First-principles data

formula & space group & system & theory & remark & result \\
\hline
trigonal IrSeF & P3m1 & - & rev-vdW-DF2 & - & energy of formation -0.71 eV/atom \\
tetragonal CuFeNb$_{4}$ & P4/nbm & (1,1) superlattice & LDA & - & density of states within about 0.4 eV of the Fermi level 1.072 states/eV per atom \\
tetragonal Ce$_{2}$Se$_{2}$BrCl & P$\bar{4}$m2 & (1,1) superlattice & r²SCAN & - & energy of formation -2.21 eV/atom \\
rhombohedral GaAg$_{2}$Ba & R$\bar{3}$m & - & WC & - & density of states within about 0.4 eV of the Fermi level 0.538 states/eV per atom \\
ZrNbVMn & Pmma & 2 + 2 superlattice & BEEF-vdW & - & density of states within about 0.4 eV of the Fermi level 1.054 states/eV per atom \\
AlGaTe3 & Imm2 & 1 + 1 superlattice & HSE06 & - & calculated band gap 1.70 eV \\
rhombohedral LuCsTe$_{2}$ & R$\bar{3}$m & - & r²SCAN+D3(BJ) & - & energy of formation -1.58 eV/atom \\
MoWN4 & P-6m2 & 1 + 1 superlattice & AK13 & doubtful & mean electronic relative permittivity 14.48; long-wavelength refractive index (mean over directions) 3.805 \\
tetragonal LaCaTe$_{2}$ & P4/mmm & - & r²SCAN & - & energy of formation -1.85 eV/atom \\
cubic Cu$_{3}$Hf & Pm$\bar{3}$m & - & PBEsol+SOC & - & calculated band gap 0.00 eV \\
RhAuCd2In2 & P4/mmm & 2 + 2 superlattice & r²SCAN & - & density of states within about 0.4 eV of the Fermi level 0.436 states/eV per atom \\
orthorhombic TiZrCo$_{4}$Si$_{4}$ & Pmmn & (2,2) superlattice & PET-OMat-S (machine-learned potential) & - & energy of formation -0.71 eV/atom \\